Simulation summary

| crystal | symmetry | case | theory | result |
|---|---|---|---|---|
| ordered Sn<sub>0.4375</sub>Ge<sub>0.375</sub>Si<sub>0.1875</sub> | P3m1 | antimony-for-tin substitution (site 5 of 7), 1 in 21 | r²SCAN+SOC | density of electronic states g(E) within roughly 0.4 eV on either side of the Fermi level 0.180 states/eV per atom |
| Hf<sub>2</sub>BC<sub>3</sub> | Imm2 | - | r²SCAN | density of electronic states g(E) within roughly 0.4 eV on either side of the Fermi level 0.283 states/eV per atom |
| ScZrRuIr | Imm2 | - | GGA-PBEsol | density of electronic states g(E) within roughly 0.4 eV on either side of the Fermi level 0.354 states/eV per atom; isotropic shear modulus μ (Hill approximation) 84.25 GPa; polycrystalline Young's modulus (Hill) 220.4 GPa; VRH Poisson's ratio 0.308; longitudinal wave velocity of the polycrystalline aggregate 5.312 km/s; aggregate shear-wave velocity V<sub>S</sub> 2.799 km/s |
| SnGe<sub>11</sub> | R3 | silicon-for-tin substitution, 1 in 4 | BEEF-vdW | density of electronic states g(E) within roughly 0.4 eV on either side of the Fermi level 0.056 states/eV per atom |
| YZr<sub>2</sub>Pd<sub>9</sub> | P4/mmm | - | vdW-DF-cx | density of electronic states g(E) within roughly 0.4 eV on either side of the Fermi level 0.157 states/eV per atom |
| TiRh<sub>2</sub> | Pnma | - | GGA-PBEsol | density of electronic states g(E) within roughly 0.4 eV on either side of the Fermi level 0.605 states/eV per atom |
| Sr<sub>2</sub>Ag<sub>4</sub>SbAs<sub>3</sub> | C222 | germanium-for-arsenic substitution (8-fold site), 1 in 9 | HSE | density of electronic states g(E) within roughly 0.4 eV on either side of the Fermi level 0.212 states/eV per atom |
| La4Pt3Ag | Pmm2 | Pb substituting for Ag, 1 in 4 | HSE03 | density of electronic states g(E) within roughly 0.4 eV on either side of the Fermi level 0.664 states/eV per atom |